Computed values

Compound & Symmetry & Functional & Remark & Result & experimental value \\
\hline
titanite (calcium titanosilicate) & No. 15 & PBE0 & - & calculated minimum direct band gap 5.60 eV; ρ$_{calc}$ 3.54 g/cm³; E$_{compound}$ − E$_{competing}$ phases -17 meV/atom & density = 3.5 g/cm³ (titanite) \\
Ra3GaN3 & P63/m & HSE06 & - & calculated minimum direct band gap 0.59 eV & - \\
Ba$_3$CaMg$_5$Bi$_6$ & No. 157 & r²SCANh & - & calculated minimum direct band gap 1.48 eV; ρ$_{calc}$ 5.73 g/cm³; E$_{compound}$ − E$_{competing}$ phases 21 meV/atom & - \\
LiSm3SnS7 & P63 & HSE06 & 4f levels left out & calculated minimum direct band gap 3.08 eV & - \\
manganese(II) telluride (MnTe) & No. 129 & HSE06 & - & calculated minimum direct band gap 2.41 eV & MnTe (NiAs type, P63/mmc): smallest direct gap = 1.3 eV (approximate) \\
copper magnesium tin sulfide (Cu$_2$MgSnS$_4$) & No. 121 & HSE06 & - & calculated minimum direct band gap 1.48 eV & band gap = 1.6 eV \\
Cd2(BF4)As & I-42d & HSE06 & - & calculated minimum direct band gap 3.13 eV; calculated band gap with SOC 2.94 eV & - \\
GeSi$_7$As$_6$ & No. 12 & r²SCAN0 & - & calculated minimum direct band gap 2.09 eV; ρ$_{calc}$ 3.54 g/cm³; E$_{compound}$ − E$_{competing}$ phases 29 meV/atom & - \\